{"formula": "NiCoPdMoGe2", "sg": "P4mm, #99", "case": "1 + 1 superlattice", "xc": "rSCAN", "theoretical band gap [eV]": 0.0}
{"formula": "Au4Pd4PtBa3", "sg": "P2, #3", "case": "2 + 2 superlattice", "xc": "DFT (r2SCAN)", "density ρ [g cm⁻³]": 11.68, "avg. NN distance rNN [angstrom]": 2.891, "lattice constant a [angstrom]": 9.792, "b-axis lattice constant [angstrom]": 5.682, "lattice parameter c [angstrom]": 9.871, "angle β between the conventional lattice vectors a and c [deg]": 109.4}
{"formula": "ordered ReSTe0.5Se0.5", "sg": "Imm2, #44", "case": "1 + 1 superlattice", "xc": "DFT (r2SCAN)", "ΔEf [eV/atom]": -0.5}
{"formula": "ZrHfMg", "sg": "P2/m, #10", "case": "1 + 1 superlattice", "xc": "DFT (r2SCAN)", "ΔEf [eV/atom]": 0.0}
{"formula": "ordered BaCuAs0.5Sb0.5", "sg": "Pmma, #51", "xc": "PET-OMat-S (machine-learned potential)", "V/N [Å^3/atom]": 28}
{"formula": "ordered KSn0.5Ge0.5As0.5Sb0.25P0.25", "sg": "Cm, #8", "case": "1 + 1 superlattice", "xc": "SevenNet-l3i5 (machine-learned potential)", "G_Hill [GPa]": 10.04, "polycrystalline Young's modulus (Hill) [GPa]": 25.88, "frequency of the highest optical mode at Γ in the computed cell [cm⁻¹]": 248.6, "Poisson's ratio (Hill)": 0.289, "longitudinal wave velocity of the polycrystalline aggregate [km s⁻¹]": 3.020, "transverse sound velocity vt of the polycrystalline aggregate [km s⁻¹]": 1.646}
{"formula": "SnTiS4", "sg": "P-4m2, #115", "case": "2 + 2 superlattice", "xc": "DFT (r2SCAN)", "V/N [Å^3/atom]": 22}
{"formula": "Ni3PdCo2", "sg": "P3m1, #156", "xc": "DFT (PBEsol)", "V/N [Å^3/atom]": 11}
{"formula": "VSe2H", "case": "2D sheet, two layers, parallel, Se over V", "xc": "r2SCAN+D3(BJ)", "interlayer binding energy of the bilayer [J/m²]": 0.446}
{"formula": "Ba2CPNIBr", "sg": "Pm", "case": "2 + 2 superlattice", "xc": "DFT (PBEsol)", "V/N [Å^3/atom]": 31}
{"formula": "Bi2Hf", "sg": "P4/nmm, #129", "xc": "hybrid DFT (HSE06)", "ΔEf [eV/atom]": -0.1}
{"formula": "TiNbAl2", "sg": "P4/mmm", "case": "1 + 1 superlattice", "xc": "DFT (PBEsol)", "B0 [GPa]": 137}
{"formula": "TaTi", "sg": "P-6m2", "case": "1 + 1 superlattice", "xc": "vdW-DF3-opt1", "D(E) averaged from about 0.4 eV below to about 0.4 eV above EF [states/eV per atom]": 1.418}
{"formula": "Pt3Fe3NbTi", "sg": "Pmmm, #47", "case": "2 + 2 superlattice", "xc": "DFT (PBEsol)", "net magnetic moment μ [μB per atom]": 0.6}
{"formula": "L12 MnNi3", "sg": "Pm-3m", "xc": "DFT (PBEsol)", "ΔEf [eV/atom]": -0.1}
{"formula": "Sc3Sb2Te", "sg": "P-3m1", "xc": "PET-OMAD-S (machine-learned potential)", "V/N [Å^3/atom]": 25}
{"formula": "Sc6AsPS4", "sg": "Pmmn, #59", "case": "2 + 2 superlattice", "xc": "DFT (r2SCAN)", "V/N [Å^3/atom]": 18}
{"formula": "CoCr3Ta2", "sg": "R-3m, #166", "xc": "MACE-MPA-0 (machine-learned potential)", "B0 [GPa]": 204}
{"formula": "ordered LaPd2SbAs0.5P0.5", "sg": "P21/m, #11", "case": "2 + 2 superlattice", "xc": "PET-OMat-S (machine-learned potential)", "ΔEf [eV/atom]": -0.9}
{"formula": "CdMnCs2Br6", "sg": "P-6m2, #187", "case": "2 + 2 superlattice", "xc": "r2SCAN+rVV10", "remark": "not the ground state", "largest local magnetic moment (spin contribution) [Bohr magnetons]": 4.591}
{"formula": "BiYO3", "sg": "P3m1, #156", "case": "1 + 1 superlattice", "xc": "DFT (PBEsol)", "mean clamped-ion dielectric constant": 6.117, "zero-frequency electronic refractive index (directional average)": 2.473, "birefringence (ne − no)": 0.003}
{"formula": "NbTiC", "sg": "P3m1, #156", "case": "3 + 3 superlattice", "xc": "MACE-MPA-0 (machine-learned potential)", "ΔEf [eV/atom]": -0.6}
{"formula": "3R-NbSe2", "sg": "R3m, #160", "xc": "GFN1-xTB (tight binding)", "remark": "doubtful: it relaxed to a cell whose proportions differ from the given one's by over 8%", "second-order elastic constant C33 [GPa]": 187.1, "second-order elastic constant C44 [GPa]": 2.89, "Poisson's ratio (Hill)": 0.409}
{"formula": "SnCaSrBaO", "sg": "Pmmm, #47", "case": "1 + 1 superlattice", "xc": "DFT (r2SCAN)", "density ρ [g cm⁻³]": 4.784, "avg. NN distance rNN [angstrom]": 2.775, "lattice constant a [angstrom]": 4.985, "b-axis lattice constant [angstrom]": 5.237, "Sr–neighbour distance averaged over the 2 closest atoms [angstrom]": 2.619, "Ca–neighbour distance averaged over the 2 closest atoms [angstrom]": 2.493}